DFT-r2SCAN run on Sr3Cr2MoO9 [P-3m1] finished: mean Cr spin moment together with the spin it induces in its surroundings = 2.84 μ_B